Computed values

Task: estimate the DD-r2SCAN result for interstitial H in zinc-blende ZnS (F-43m) (net spin 0 μB at charge +1 and 1 μB at charge 0) (remark: one charge is never the lowest (negative U)).
Answer: ε(+1/0) − E<sub>v</sub> 2.88 eV and E<sub>c</sub> − ε(+1/0) 1.06 eV

Q: What does RPBE give for an isolated Ru adatom at the A step of stepped Ru(0001), the step having a square microfacet and Ni in every third edge site (remark: the same calculation in r2SCAN+rVV10 missed its lab check on barriers; functionals disagree on its spin; the added element's arrangement is assumed)?
A: The activation energy for adatom hopping on the upper terrace is 0.730 eV, the migration barrier along the step bottom, by hopping is 1.345 eV, the energy barrier for an adatom at the upper step edge to hop down to the lower terrace is 0.841 eV, the Ehrlich–Schwöbel barrier via hopping (saddle-point energy at the step minus that on the terrace) is 0.398 eV, the interlayer diffusion barrier by the exchange (push-out) mechanism, from the upper step edge is 0.557 eV and the ES barrier for descent by exchange, E<sub>saddle</sub>(step) − E<sub>saddle</sub>(terrace) is 0.113 eV.

Task: estimate the HSE06 on r2SCAN geometries result for an O atom (bonded to 1 In and 3 Zn; 3.93 Å from the defect) at interstitial H (charge -1; as a hydroxyl; nearest metals Zn at 2.4 Å, Ga at 2.6 Å, Zn at 2.6 Å, Ga at 2.7 Å and Zn at 2.8 Å) in amorphous indium gallium zinc oxide with an atomic ratio of In:Ga:Zn = 1:1:4 (remark: such values missed their lab check; a learned potential made the glass; the structure isn't a minimum in HSE06; it may ionize in a larger cell; metals trap two of the electrons, and in HSE06 such forms are almost never as stable as charge +1; includes a lasting rearrangement of the glass).
Answer: oxygen-17 quadrupolar coupling C_Q -2.06 MHz

Q: What does PBEsol give for tetragonal MoSi<sub>2</sub>(110) ∥ wurtzite AlN(000-1) (N-terminated) coincidence interface with As on an Si site (1 solute per 0.71 nm², 4:9 surface unit cell match, twist angle 0.1°, AlN strain -2.8% and -3.1%) (remark: not checked against measurements; an idealized interface, with no sites tried inside the AlN)?
A: The min E<sub>seg</sub> vs. substitutional solute in bulk MoSi<sub>2</sub> (E<sub>seg</sub> < 0: segregation favored) is -0.47 eV.

Task: estimate the ωB97M-V/SMD//B3LYP-D4 with no outer waters and a literature proton hydration energy result for the aqueous half-reaction [Ni(H2O2)(O2)(H2O)4]⁺ + e⁻ ⇌ [Ni(HO2)2(H2O)4] (ligand, in any protonation state: peroxide) (remark: this method missed its lab check; the method's mean absolute error on like measurements is 0.49 V; a ligand is largely a radical, so the oxidation state is only formal).
Answer: standard potential E° vs. SHE 0.35 V

Task: estimate the HSE06 result for the Hf–H complex (Hf<sub>Si</sub>–H<sub>i</sub>) in alpha-quartz SiO<sub>2</sub> (P3<sub>2</sub>21, no. 154) (most favourable atomic arrangement for each defect charge) (remark: not checked against measurements).
Answer: ε(+1/-1) − E<sub>v</sub> 4.84 eV, dε(+1/-1)/dP, referenced to the VBM 30 meV/GPa and d[E<sub>C</sub> − ε(+1/-1)]/dP 75 meV/GPa

Q: What does PBEsol on HSE06 geometries give for the Zr–Cu complex (Zr<sub>Hf</sub>–Cu<sub>i</sub>) in monoclinic HfO<sub>2</sub> (P2<sub>1</sub>/c, no. 14) (charge +2, spin 1/2, about C1 symmetry, nucleus: O with 1 Cu at 1.91 Å and 3 Hf at 2.15 to 2.21 Å, 1.91 Å from the atom with the most spin)?
A: The isotropic hyperfine interaction with the oxygen-17 nucleus is -33.6 MHz, the uniaxial hyperfine constant b of the oxygen-17 nucleus (A∥ = a + 2b) is -18.7 MHz, the quadrupolar coupling constant χ of oxygen-17 is -3.66 MHz and the spin-up minus spin-down electron count in the atom's Voronoi cell is 0.112 electrons.

Q: What does HSE06 on r2SCAN geometries give for an O atom (bonded to 4 In; 2.60 Å from the defect) at interstitial H (charge -1; as H on metal; nearest metals Zn at 1.7 Å, In at 1.9 Å, Zn at 2.6 Å, In at 3.2 Å and In at 3.3 Å) in amorphous indium gallium zinc oxide with an atomic ratio of In:Ga:Zn = 5:1:3 (remark: such values missed their lab check; a learned potential made the glass; usually not the lowest form at this charge; includes a lasting rearrangement of the glass)?
A: The oxygen-17 quadrupolar coupling C_Q is 2.65 MHz.

Task: estimate the r²SCAN result for rhombohedral GeTe (R3m, no. 160) (polar rhombohedral structure, in compression along [0001], other stresses relaxed) (remark: past the first instability in r2SCAN).
Answer: minimum Ge–Te distance at maximum stress among atoms that are neighbors in the unstrained crystal 2.97 Å and maximum Ge–Te bond length at peak stress (bonds as defined in the unstrained crystal) 2.98 Å

Task: estimate the DD-PBE0 on HSE06 geometries result for the S–vacancy complex (S<sub>N</sub>–Va<sub>N</sub>) in GaN (charge +1, spin 1/2, about C1 symmetry, nucleus: Ga with 3 N at 1.95 to 1.96 Å and 1 Ga at 2.62 Å, 3.27 Å from the atom with the most spin) (remark: the isotropic part lacks core polarization).
Answer: ⁶⁹Ga isotropic hyperfine coupling 397 MHz and anisotropic part (A∥ − a<sub>iso</sub>)/2 of the ⁶⁹Ga hyperfine interaction 27.1 MHz

Task: estimate the r2SCAN+rVV10 result for the reaction As-As + HF → As-F + H-As of one molecule with one As-As bond in amorphous As2Se3 (at one 2.52 Å bond picked as typical, with the attacked As bonded to 2 Se and 1 As, and the leaving As to 2 Se and 1 As at angles of 93° and 106° to the bond) (remark: a learned potential made the glass; the highest of 3 saddles; a higher saddle may lie on the way).
Answer: ΔE<sub>ZPE</sub> at the TS (vs. free gas + empty glass) -0.07 eV

Task: estimate the ωB97X-D3(BJ) result for the gas-phase ligand exchange Rh(acac)(cod) + AlH(CH3)2 → RhH(cod) + Al(acac)(CH3)2 (acac: acetylacetonate, cod: 1,5-cyclooctadiene).
Answer: interatomic distance R(Rh-H) of the newly created bond in the first product 1.59 Å, BO_Mayer(Rh–H) of the new bond in product 1 0.89, first product's Hirshfeld charge on rhodium 0.26 e, distance between the newly bonded Al and O atoms in the second product 1.85 Å, Mayer bond order between the newly bonded Al and O atoms in the second product 1.34 and q<sub>Hirshfeld</sub>(Al) in product 2 0.50 e

Q: What does PBEsol on HSE06 geometries give for the Ge–Li complex (Ge<sub>Al</sub>–Li<sub>Al</sub>) in AlN (charge +1, spin 1, about C1 symmetry, nucleus: N with 3 Al at 1.89 to 1.92 Å and 1 Li at 2.17 Å, with the most spin) (remark: the ground state is unsure)?
A: The ¹⁴N isotropic hyperfine coupling constant is 6.55 MHz, the ¹⁴N anisotropic hyperfine constant b (A∥ = a + 2b) is 13.6 MHz, the e²Qq/h (¹⁴N) is 4.30 MHz and the spin-up minus spin-down electron count in the atom's Voronoi cell is 0.596 electrons.

Q: What does detailed balance with unit sticking on r2SCAN+rVV10//rev-vdW-DF2 give for surface-bound I atom on Al-terminated Ni<sub>2</sub>Al<sub>3</sub>(10-11) (remark: the same calculation in rev-vdW-DF2 missed its lab check on binding energies)?
A: The base-10 logarithm of the desorption rate constant in s⁻¹ at 200 °C is -22.5, the base-10 logarithm of the desorption rate constant in s⁻¹ at 300 °C is -16.1 and the base-10 logarithm of the desorption rate constant in s⁻¹ at 400 °C is -11.7.

Q: What does r2SCAN ΔSCF on HSE06 geometries give for an O atom (bonded to 3 Si at 1.71 to 1.90 Å; 2.3 Å from the defect's centre; 0.5 Å into the 4H-SiC from the interface) at a Si vacancy (charge +2; 2.2 Å into the 4H-SiC from the interface) in a stack of SiO<sub>2</sub> on a 4H-SiC(11-20) substrate (remark: atoms' shifts narrowly missed their lab check; one small model of the interface; includes a wider rearrangement of the stack; atoms move off their sites; includes this model's interface dipole)?
A: The O 1s CLS vs. mean BE inside defect-free a-SiO<sub>2</sub> is 1.68 eV.

Q: What does rev-vdW-DF2 give for the surface reaction CF<sub>2</sub>O_ads → CF<sub>2</sub>_ads + O_ads on single-crystal Ir(100)?
A: The stretched O-C bond length in the TS geometry (bond breaking) is 1.98 Å, the imaginary frequency of the transition state (magnitude, rigid slab) is 402 cm⁻¹, the net Bader charge on the adsorbate in the activated complex is -0.77 e and the E<sub>ZPE</sub>(TS) − E<sub>ZPE</sub>(IS) is -0.04 eV.

Task: estimate the r2SCAN on HSE06 geometries result for Ta at an interstitial site (Ta<sub>i</sub>) in α-Al<sub>2</sub>O<sub>3</sub> (R-3c, no. 167) (charge +2, spin 1/2, about Ci symmetry, nucleus: Al with 6 O at 1.80 to 2.01 Å, 2.9 Å from the atom with the most spin, mean of 2 alike) (remark: this charge is never the stable one; the isotropic part lacks core polarization).
Answer: ²⁷Al isotropic hyperfine coupling constant 8.92 MHz and ²⁷Al dipolar hyperfine coupling b (A<sub>∥</sub> = a<sub>iso</sub> + 2b) 0.54 MHz

Task: estimate the r2SCAN ΔSCF on r2SCAN+rVV10 geometries result for a surface O atom (bonded to H and Zn, and to Sn of the adsorbate; donating an H bond to O; 0.6 Å above the adsorbate-free surface's top heavy atom) beside the adsorbed product of the step O-H* + Sn(iPr)(NMe2)3 → O-Sn(iPr)(NMe2)2* + HNMe2 on hydroxylated wurtzite ZnO(0001), with 5.6 bridging OH per nm² (coverage 0.92 per nm²) (remark: its lab check passed, but had no case like this; the slab has an unscreened polarization field; the slab's own field lowers the top's lines by roughly 0.2 eV against the substrate's; the product may have lower forms).
Answer: O 1s core ionization energy (relative to the vacuum level of the surface with no adsorbate, calibrated using one experimental peak) 534.81 eV, O 1s core-level shift with respect to the substrate line 1.53 eV and initial-state contribution to the O 1s core-level shift relative to the substrate peak 0.66 eV

Q: What does r²SCAN give for an O atom (bonded to 1 In, 1 Ga and 1 Zn; 2.56 Å from the defect) at interstitial H (charge -1; as a hydroxyl; nearest metals Zn at 2.4 Å, Zn at 2.4 Å, In at 2.6 Å, In at 2.7 Å and Ga at 3.1 Å) in amorphous In-Ga-Zn oxide (In:Ga:Zn = 5:1:6) (remark: not checked against measurements; a learned potential made the glass; it may ionize in a larger cell; metals trap two of the electrons, and in HSE06 such forms are almost never as stable as charge +1; without the cell's charged background, about 0.2 eV higher per unit of positive charge; with the core hole its sign may differ)?
A: The O 1s binding energy shift without final-state effects, relative to the O average in the defect-free film is -0.16 eV and the O 1s binding energy shift without final-state effects, relative to the same atom in the absence of the defect is 0.13 eV.

Task: estimate the r2SCAN+rVV10 result for the etch step (*Ge)GeI3 → *GeI + GeI2(g) (GeI2 leaving; once the site has reacted with 2 HI) on Ge(100)-(2×1), with one H on each dimer atom (1.28 nm² cell) (remark: its k-points omit Γ, so the gap may be too wide).
Answer: calculated band gap of the thin slab before the reaction step, including surface states 1.12 eV

Task: estimate the RPBE on r2SCAN geometries result for the recoil ejection of SiH from the surface of bare buckled-dimer Si(100)-p(2×2) + H (1.7 nm⁻²) (outward momentum normal to the surface imparted to the entire SiH moiety, attached via 3 Si–Si bonds with its Si lying 1.38 Å beneath the topmost atom, 1.18 nm² simulation cell, 0 K) (remark: the same calculation in r2SCAN missed its lab check on differences between elements' cohesive energies).
Answer: E<sub>removal</sub> (neutral SiH to infinite separation, unrelaxed) 6.14 eV

Task: estimate the r2SCAN+rVV10 result for the Mo(110)/w-Al<sub>0.67</sub>Sc<sub>0.33</sub>N(0001)/Mo(110) capacitor in short circuit (8 cation planes thick, ordered alloy with zigzag chains of the rarer cation, bcc Mo strained to fit the film, abrupt single-domain model, with Hf in place of all the outermost cations at its top interface, polarized toward the top interface) (remark: the same calculation in HSE06 missed its lab check).
Answer: Schottky barrier for electrons Φ<sub>Bn</sub> (P away from the contact) 0.88 eV, electron SBH at the interface on the head side of the polarization vector 1.04 eV, hole barrier Φ<sub>h</sub> at the interface with negative bound polarization charge 2.35 eV and hole injection barrier at the electrode to which the polarization points 2.19 eV

Q: What does HSE06-D3(BJ) on r2SCAN+rVV10 geometries give for monolayer GaS on a polar monolayer of CuBiP2S6 (√3×√3 on 1×1 cells, rotated by 30°, the polar layer strained to fit, the polar layer's dipole away from GaS, which lies on its side without the Cu) (remark: not checked against measurements)?
A: The ΔV (vacuum above minus vacuum below) is -0.286 V.

Q: What does DD-PBE0 + transition-state theory with r2SCAN prefactors give for interstitial molecular N<sub>2</sub> in low-density amorphous InGaZnO<sub>4</sub> (ρ = 5.53 g/cm³) (averaged over sites neighbouring voids) (remark: a learned potential made the glass; not checked against measurements; a lower hop is often missed; one hop doesn't show how mobile it is)?
A: The log10 k for the minimum-barrier hop of N<sub>2</sub> to a new site (k in s⁻¹), q = 0, at 100 °C is -13.9, the log10 k for the minimum-barrier hop of N<sub>2</sub> to a new site (k in s⁻¹), q = 0, at 250 °C is -6.7 and the log10 k for the minimum-barrier hop of N<sub>2</sub> to a new site (k in s⁻¹), q = 0, at 400 °C is -2.8.